Calculated properties

Compound  Symmetry  measured  Theory  Remark  Formation energy from the elements [eV/atom]
Ga2PBr  P-6m2  -  rev-vdW-DF2  -  -0.27
ScB2N3  No. 193  -  r2SCAN+rVV10  doubtful: it includes the strain energy of another functional's geometry  -1.14
Mn3Fe3Ge2  No. 166  -  r2SCAN+rVV10  doubtful: it includes the strain energy of another functional's geometry  0.00
NbOS  Cmmm  -  PW91  doubtful: it includes the strain energy of another functional's geometry  -1.71
Ni2CuInSb  No. 156  -  MACE-MPA-0 (machine-learned potential)  -  -0.11
SrSc2TiO6  No. 146  -  PBE  doubtful: it includes the strain energy of another functional's geometry  -3.21
inverse perovskite lithium barium hydride  -  -  r2SCAN  -  -0.63
Li2HN  No. 160  Li2HN (cubic): formation enthalpy -221 kJ/mol, or -0.573 eV/atom (298 K)  PBE+D3(BJ)  -  -0.52
In4GaNAs4  No. 107  -  PBE  -  0.14
In3AlSb3As  No. 47  -  PET-MAD-S 1.6 (machine-learned potential)  -  -0.04
CuInTe2 (copper indium telluride)  No. 12  CuInTe2 (I-42d): formation enthalpy -107.1 kJ/mol, or -0.2775 eV/atom  PBEsol  doubtful: it includes the strain energy of another functional's geometry  -0.11
Ga3V3N8  No. 6  -  PBE  doubtful: it includes the strain energy of another functional's geometry  -0.45
MgLi2Sn  No. 225  -  LDA  -  -0.39
tetragonal spinel lithium zinc niobate  -  -  revPBE  doubtful: it includes the strain energy of another functional's geometry  -2.08
NbPtAl2  No. 119  -  r2SCAN  -  -0.58
AlBP2  No. 156  -  r2SCAN  doubtful: it includes the strain energy of another functional's geometry  -0.02